DFT results

With r²SCAN, we obtain for TaNbC (space group P3m1) (under biaxial strain of +4.5% in the (10-10) plane) (remark: doubtful: the k-mesh, or the interpolation on it, may be too coarse) a density of states within about 0.2 eV of the Fermi energy of 0.277 states/eV per atom.
Calculations on Pt2IrNiSi4 (space group Pm) with GGA-PBE yield a density of states within about 0.2 eV of the Fermi energy of 0.256 states/eV per atom.
With DFT-LDA, we obtain for CoRuGeSi (space group Pmn21) (cell parameters taken from CoNiGeSi) a density of states within about 0.2 eV of the Fermi energy of 0.733 states/eV per atom.
With r²SCAN, we obtain for HgSbSe2 (space group R-3m) (cell parameters taken from NaSbSe2) a density of states within about 0.2 eV of the Fermi energy of 0.463 states/eV per atom and an avg. Fermi velocity vF of 7.175 10⁵ m/s.
With GGA-PBE, we obtain for Fe3Co2Ni (space group P4/mmm) (under biaxial strain of +0.5% in the (100) plane) a density of states within about 0.2 eV of the Fermi energy of 1.046 states/eV per atom, a spin polarization near the Fermi level of -71.31 %, a maximum local spin moment of 2.793 μB, a strain-induced change in total energy of 0.093 meV per atom and an average in-plane stress (tensile positive) of 0.482 GPa.
Calculations on Ag2Cu2Al (space group R3m) (+3.6% [0001] uniaxial strain, lateral dimensions fixed) with GGA-PBE (remark: doubtful: the k-mesh, or the interpolation on it, may be too coarse) yield a density of states within about 0.2 eV of the Fermi energy of 0.299 states/eV per atom.
Calculations on Cu3AsS4 (space group P-43m) (cell parameters taken from Cu3TaS4) with GGA-PBE (remark: doubtful) yield a density of states within about 0.2 eV of the Fermi energy of 0.632 states/eV per atom.
Calculations on NbNiSi4 (space group F222) (external pressure of 8 GPa) with optB88-vdW yield a density of states within about 0.2 eV of the Fermi energy of 0.702 states/eV per atom.